{"compound": "tetragonal HfPtGe2", "space_group": "P4/nmm", "method": "PET-OMat-S (machine-learned potential)", "elastic constant C44 [GPa]": 59.71, "Poisson's ratio (Hill average)": 0.330, "longitudinal speed of sound in a polycrystal [km/s]": 3.938, "transverse speed of sound in a polycrystal [km/s]": 1.983, "elastic Debye temperature [K]": 255.5}
{"compound": "tetragonal B3N2P", "space_group": "I-4m2", "method": "PET-OMat-S (machine-learned potential)", "elastic constant C44 [GPa]": 234.7, "Poisson's ratio (Hill average)": 0.181, "Vickers hardness (empirical estimate) [GPa]": 31.19, "longitudinal speed of sound in a polycrystal [km/s]": 12.69, "transverse speed of sound in a polycrystal [km/s]": 7.920, "elastic Debye temperature [K]": 1317}